Simulation summary

PdHfSi (space group P31m) was studied in DFT-PBEsol, where its density of states N(E) averaged over approximately EF ± 0.4 eV equals 0.430 states/eV per atom.
Within DFT-r2SCAN, a neutral Ti vacancy defect in AuNi4Ti (space group F-43m) (supercell of 24 atoms) is found to have a density of states N(E) averaged over approximately EF ± 0.4 eV of 0.981 states/eV per atom.
Within DFT-r2SCAN, LiCu3AgZn4 (space group Imm2) is found to have a density of states N(E) averaged over approximately EF ± 0.4 eV of 0.256 states/eV per atom and a ΔH_mix relative to LiAg4Zn4 (I4/mmm) and LiCu4Zn4 (I4/mmm) of 20.08 meV/atom.
Cu8BaP4 (space group P-1) was studied in DFT-HSE06, where its density of states N(E) averaged over approximately EF ± 0.4 eV equals 0.231 states/eV per atom.
Within vdW-DF-cx, 1T-TiSe2 (space group P-3m1) is found to have a density of states N(E) averaged over approximately EF ± 0.4 eV of 0.346 states/eV per atom.
Within DFT (LDA), a neutral Al vacancy (10-fold site) in CaNi4Al8 (space group C2/m) (26-atom cell) is found to have a density of states N(E) averaged over approximately EF ± 0.4 eV of 0.434 states/eV per atom.
Within r2SCAN+rVV10, Al incorporated on the Ga sublattice in MAX-phase GaTi2N (substitution level 1/8) is found to have a density of states N(E) averaged over approximately EF ± 0.4 eV of 0.409 states/eV per atom.
Within AM05, Mg substituting for Ge (site 1 of 2) in Fe2P-type Pt2Ge (space group P-62m) (16.7% Mg) is found to have a density of states N(E) averaged over approximately EF ± 0.4 eV of 0.372 states/eV per atom.
Nb incorporated on the vanadium sublattice (site 3 of 3) in Al2WV3C2 (space group P3m1) (substitution level 1/12) was studied in r2SCAN+rVV10, where its density of states N(E) averaged over approximately EF ± 0.4 eV equals 0.540 states/eV per atom.
Na incorporated on the Nb sublattice (5-fold site) in tetragonal Nb4N3 (substitution level 1/20) was studied in r2SCAN+rVV10, where its density of states N(E) averaged over approximately EF ± 0.4 eV equals 0.395 states/eV per atom.
A neutral Ni vacancy defect in NiPdLaSb2 (space group P4/nmm) (supercell of 30 atoms) was studied in DFT-PBEsol, where its density of states N(E) averaged over approximately EF ± 0.4 eV equals 0.459 states/eV per atom.
Within DFT (LDA), AlZr2Si2 (space group P-1) is found to have a density of states N(E) averaged over approximately EF ± 0.4 eV of 0.442 states/eV per atom.
Within r2SCAN+SOC, a neutral Sb vacancy defect (site 3 of 4) in Pd4Zr3Sb4 (space group P1) (supercell of 33 atoms) is found to have a density of states N(E) averaged over approximately EF ± 0.4 eV of 0.383 states/eV per atom.
Within DFT-HSE06, Mg incorporated on the Ag sublattice in Ga5InAg (space group P4/mmm) (substitution level 1/8) is found to have a density of states N(E) averaged over approximately EF ± 0.4 eV of 0.333 states/eV per atom.
Within DFT-PBEsol, In incorporated on the Sn sublattice (site 3 of 4) in Sn5AlMn6Zr (space group P-6m2) (substitution level 1/15) is found to have a density of states N(E) averaged over approximately EF ± 0.4 eV of 0.666 states/eV per atom, a spin polarisation in the vicinity of the Fermi level of 7.24 % and a highest spin magnetic moment among all atomic sites of 2.222 Bohr magnetons.
Pt2MoSi3 (space group Pmc2_1) was studied in DFT (LDA), where its density of states N(E) averaged over approximately EF ± 0.4 eV equals 0.219 states/eV per atom.
A neutral Fe-on-In antisite in Ti6FeIn2 (space group P-62m) (27-atom cell) was studied in TM, where its density of states N(E) averaged over approximately EF ± 0.4 eV equals 1.238 states/eV per atom.
Within DFT-r2SCAN, Lu incorporated on the Y sublattice (next to 12 Si) in RhY2Si3 (space group P6_3/mmc) (substitution level 1/8) is found to have a density of states N(E) averaged over approximately EF ± 0.4 eV of 0.289 states/eV per atom.
YRh2Bi2 (space group Pmmn) was studied in DFT-r2SCAN, where its density of states N(E) averaged over approximately EF ± 0.4 eV equals 0.549 states/eV per atom.
GaIr3Y2 (space group P6_3/mmc) was studied in HISS, where its density of states N(E) averaged over approximately EF ± 0.4 eV equals 0.399 states/eV per atom.
Within r2SCAN+SOC, a neutral Sr vacancy defect in IrSr6Ba8 (space group R-3) (supercell of 30 atoms) is found to have a density of states N(E) averaged over approximately EF ± 0.4 eV of 1.251 states/eV per atom.
Within v2-sregTM, VZr4CN4 (space group P1) is found to have a density of states N(E) averaged over approximately EF ± 0.4 eV of 0.401 states/eV per atom.
TiW2HfO8 (space group Imm2) was studied in DFT (LDA), where its density of states N(E) averaged over approximately EF ± 0.4 eV equals 0.422 states/eV per atom.
Within DFT-HSE06, Rh incorporated on the Ir sublattice in Ir3Zr5 (space group P6_3/mcm) (substitution level 1/12) is found to have a density of states N(E) averaged over approximately EF ± 0.4 eV of 0.717 states/eV per atom.
Within DFT-HSE06, a neutral Sc vacancy defect in Sc2SbBi (space group R-3m) (supercell of 28 atoms) is found to have a density of states N(E) averaged over approximately EF ± 0.4 eV of 0.239 states/eV per atom.
Within DFT-HSE06, Li at a substitutional site (14-fold site) in A15 chromium (substitution level 1/32) is found to have a density of states N(E) averaged over approximately EF ± 0.4 eV of 0.457 states/eV per atom.
A neutral N interstitial in Au6Si (space group P4/mmm) (28-atom cell) was studied in DFT-HSE06, where its density of states N(E) averaged over approximately EF ± 0.4 eV equals 0.254 states/eV per atom.
Within DFT-PBEsol, Ru2BaO8 (space group P-1) (remark: doubtful: it relaxed to a cell whose proportions differ from the given one's by over 8%) is found to have a density of states N(E) averaged over approximately EF ± 0.4 eV of 0.623 states/eV per atom, a spin polarisation in the vicinity of the Fermi level of 39.87 % and a highest spin magnetic moment among all atomic sites of 0.409 Bohr magnetons.
Within DFT-PBEsol, a neutral Nb vacancy defect in NbTa5C6 (space group P-3m1) (supercell of 48 atoms) is found to have a density of states N(E) averaged over approximately EF ± 0.4 eV of 0.303 states/eV per atom.
Within OFR2, Sn4S3SeTe4 (space group P3m1) is found to have a density of states N(E) averaged over approximately EF ± 0.4 eV of 0.295 states/eV per atom.
Within DFT-HSE06, Mn incorporated on the Co sublattice (site 2 of 2) in NiPt5Co4 (space group P4/mmm) (x_Mn = 25%) is found to have a density of states N(E) averaged over approximately EF ± 0.4 eV of 0.378 states/eV per atom, a spin polarisation in the vicinity of the Fermi level of -40.47 %, a total spin moment per cell of 13.73 Bohr magnetons and a highest spin magnetic moment among all atomic sites of 4.322 Bohr magnetons.
Within DFT-HSE06, a neutral Ba vacancy in BaAgGa6 (space group P4/mmm) (32-atom cell) (remark: doubtful: the average over energy may be far from the value at the Fermi level itself, and can even change the other way) is found to have a density of states N(E) averaged over approximately EF ± 0.4 eV of 0.252 states/eV per atom.